Task: estimate the r2SCAN with HSE06 band edges + a polaron self-interaction correction result for the Ge_{Sn} defect in tetragonal rutile SnO2 (remark: such peaks were too low in GaN).
Answer: emission peak energy for radiative electron capture in charge state +1 1.59 eV

Task: estimate the r2SCAN-D4//ωB97X-D3(BJ) result for the gas-phase dissociative electron attachment e⁻ + AlCl3 → AlCl2⁻ + Cl (remark: not checked against measurements).
Answer: thermochemical threshold at 0 K 2.77 eV

Q: What does DD-r2SCAN give for the Ru_{i} defect in monoclinic HfO2 (total magnetization (μB): 1 for q = +3, 2 for q = +2) (remark: a lower electronic state was found; the spin is unsure; the host also self-traps holes; such barriers missed their lab check, and real ones can be far lower)?
A: The classical h⁺ capture barrier (CCD curve crossing, q_initial = +2) is 0.32 eV and the Marcus hole-capture barrier, q = +2 is 0.01 eV.

Q: What does transition-state theory on ωB97M-V//r2SCAN+rVV10 with a CCSD(T) cluster correction give for the reaction CH3* + H* → CH2* + H2(g) (elimination from an adsorbed fragment; the group's H leaves with the other site's H, and its C atom bonds to that site) at two neighbouring atoms of a step's edge (Si-CH3 and Si-H) on otherwise H-covered 4H-SiC(000-1) with bilayer steps (2.62 nm² cell) (remark: not checked against measurements)?
A: The log10(k/s⁻¹) at 1100 °C is -1.1, the log10(k/s⁻¹) at 1350 °C is 1.2 and the log10(k/s⁻¹) at 1600 °C is 2.9.

Q: What does PBEsol on r2SCAN geometries give for an Sr atom dissolved interstitially in amorphous SiO2 (q = +1, EF = Eg/2 above the VBM, average of the lowest-energy sites of all cells) (remark: not checked against measurements; a learned potential made the glass)?
A: The solution energy with bulk strontium as the reference state is -0.98 eV and the solution energy with a gas-phase Sr atom as reference is -2.79 eV.

Q: What does r2SCAN+rVV10 give for orthorhombic Hf0.5Zr0.5O2 (Pbcn, nonpolar) doped with 6.25 cation% V and 3.12 anion% N (0 GPa, Hf15Zr15V2O62N2 quasirandom supercell, single configuration) (remark: not checked against measurements)?
A: The pseudocubic lattice parameter, shortest axis is 4.938 angstrom, the intermediate-length cell edge in the pseudocubic setting is 5.164 angstrom and the largest pseudocubic lattice parameter is 5.657 angstrom.

Q: What does r2SCAN+rVV10 give for the reaction Si-O + HF → Si-F + H-O of one molecule with one Si-O bond in a-SiO2 with OH:Si = 1:6 (Si36O75H6 cell) (a single typical 1.62 Å bond between the attacked Si (bound to 4 O) and the leaving O (bound to 2 Si, bond angle 131°)) (remark: not checked against measurements; the glass is a bond-switching model)?
A: The energy of the unreacted molecule adjacent to the bond vs. the isolated molecule and guest-free glass is 0.17 eV.

Task: estimate the PBEsol on HSE06 geometries result for the N_{O} defect in monoclinic InGaZnO4 (P2/m) (Ga and Zn ordered in rows, charge +1, spin 1, on the O site with 2 Ga and 2 Zn at a mean 1.99 Å, about Cs symmetry, nucleus: O with 1 Zn at 1.97 Å and 3 In at 2.17 to 2.18 Å, 2.84 Å from the atom with the most spin, mean of 2 alike) (remark: this charge is never the stable one).
Answer: isotropic ¹⁷O hyperfine constant A_iso -7.51 MHz, ¹⁷O dipolar hyperfine coupling T (A∥ = a_iso + 2T) -7.65 MHz, CQ(¹⁷O) -1.43 MHz and Voronoi spin population of the atom 0.097 electrons